Computed values

a Fm3̄m Au(111)/I4̄2m Ag₂BaGeS₄(100) junction, fit 2 was studied in r2SCAN+rVV10 (remark: this method failed a lab check: work of separation), where its interface separation energy equals 0.948 J m⁻². Fm-3m Xe(100) on P-4m2 InGaAs2(100) [zincblende (110)] was studied in r2SCAN+rVV10, where its interface separation energy equals 0.131 J m⁻², its d_min (film–substrate) equals 3.95 Å and its interface dipole equals -0.179 eV. P6/mmm ThIr5(10-10) on Fm-3m TaN(100) was studied in r2SCAN+rVV10, where its interface separation energy equals 3.45 J m⁻², its d_min (film–substrate) equals 2.49 Å and its work function of the film minus that of the substrate equals 2.42 eV. a R3̄m CaCN₂(112̄0)/Pmn2₁ Cu₂CdSiS₄(010) junction was studied in r2SCAN+rVV10, where its interface separation energy equals 0.458 J m⁻², its d_min (film–substrate) equals 2.09 Å and its interface dipole equals -1.28 eV. a P3̄m1 Ta₂C(0001)/R3m InSe(0001) junction was studied in r2SCAN+rVV10 (remark: this method failed a lab check: work of separation), where its interface separation energy equals 1.91 J m⁻². Within r2SCAN+rVV10, a P6/mmm MgB₂(0001)/Pmc2₁ InGaN₂(100) [wurtzite (11-20)] junction (remark: this method failed a lab check: work of separation) is found to have an interface separation energy of 3.02 J m⁻². Within r2SCAN+rVV10, a P6₃/mmc Tc(0001)/P6₃/mmc Li₃As(0001) junction (remark: this method failed a lab check: work of separation) is found to have an interface separation energy of 1.54 J m⁻². Within r2SCAN+rVV10, a R3̄m CdCN₂(011̄2)/F4̄3m BP(110) junction is found to have an interface separation energy of 1.31 J m⁻², a d_min (film–substrate) of 1.56 Å and an interface dipole of -1.68 eV. Within r2SCAN+rVV10, Ru(0001) on Li2O(110) (antifluorite structure) (remark: this method failed a lab check: a work of adhesion's change between two substrates) is found to have a work of interfacial separation per unit area of 1.23 J m⁻², a work of adhesion (lesser of the work of separation and twice the metal surface energy) of 1.23 J m⁻² and a wetting angle θ of 128 degrees. Within r2SCAN+rVV10, a P2₁3 FeSi(110)/P2₁/c As₂Se₃(010) junction is found to have an interface separation energy of 1.13 J m⁻², a d_min (film–substrate) of 2.29 Å and an interface dipole of 0.468 eV. Fm-3m Cs2PtCl6(100) on I4/mmm Ca4Bi2O(001) was studied in r2SCAN+rVV10, where its interface separation energy equals 0.174 J m⁻², its d_min (film–substrate) equals 2.98 Å and its interface dipole equals -0.433 eV. Within r2SCAN+rVV10, a F4̄3m ZnSe(110)/Pm3̄m BaSnO₃(100) junction, fit 3 is found to have an interface separation energy of 0.749 J m⁻², a d_min (film–substrate) of 1.99 Å and an interface dipole of 0.838 eV. I41md NbAs(101) on R-3m B6P(01-12) was studied in r2SCAN+rVV10 (remark: this method failed a lab check: work of separation), where its interface separation energy equals 2.55 J m⁻². Within r2SCAN+rVV10, a Fm3̄m Al(111)/P3̄m1 Nd₂O₃(0001) junction (remark: this method failed a lab check: work of separation) is found to have an interface separation energy of 1.03 J m⁻². Within r2SCAN+rVV10, a Pmn2₁ Ag₃PS₄(100)/R3̄m RbYS₂(0001) junction, fit 2 is found to have an interface separation energy of 0.245 J m⁻², a d_min (film–substrate) of 3.23 Å and an interface dipole of 2.05 eV. a P3̄m1 MgBe₂N₂(0001)/P6₃/mmc WSe₂(0001) junction was studied in r2SCAN+rVV10, where its interface separation energy equals 0.397 J m⁻², its d_min (film–substrate) equals 3.12 Å and its interface dipole equals -0.00140 eV. Within r2SCAN+rVV10, a F4̄3m ZnS(110)/I4₁/amd HfSiO₄(101) junction is found to have an interface separation energy of 0.980 J m⁻², a d_min (film–substrate) of 2.02 Å and an interface dipole of 1.73 eV. Pm-3m TmTl(110) on C2/m CuAl(10-1) was studied in r2SCAN+rVV10, where its interface separation energy equals 2.24 J m⁻², its d_min (film–substrate) equals 2.54 Å and its work function of the film minus that of the substrate equals -0.532 eV. Within r2SCAN+rVV10, a Pm3̄m Ti₃AlN(100)/R3̄m Bi₂Se₃(0001) junction (remark: this method failed a lab check: work of separation) is found to have an interface separation energy of 1.93 J m⁻². Within r2SCAN+rVV10, R-3 ZnSnF6(01-12) on F-43m SiC(110) is found to have an interface separation energy of 1.71 J m⁻², a d_min (film–substrate) of 1.65 Å and an interface dipole of 0.232 eV. Within r2SCAN+rVV10, a P4̄m2 InGaP₂(100) [zincblende (110)]/Fm3̄m CaSe(100) junction is found to have an interface separation energy of 0.398 J m⁻², a d_min (film–substrate) of 2.98 Å and an interface dipole of 0.871 eV. Within r2SCAN+rVV10, Cmc21 SrBi2Ta2O9(100) on Fm-3m CaO(100) is found to have an interface separation energy of 1.22 J m⁻², a d_min (film–substrate) of 2.18 Å and an interface dipole of 2.13 eV. Within r2SCAN+rVV10, a Fm3̄m BaF₂(111)/P2₁/c XeF₃(101̄) junction is found to have an interface separation energy of 0.222 J m⁻², a d_min (film–substrate) of 2.58 Å and an interface dipole of 0.0221 eV. a P6₃/mmc Ru(0001)/Pm3̄n Nb₃Sn(111) junction was studied in r2SCAN+rVV10, where its interface separation energy equals 4.85 J m⁻², its d_min (film–substrate) equals 2.42 Å and its work function of the film minus that of the substrate equals 1.19 eV.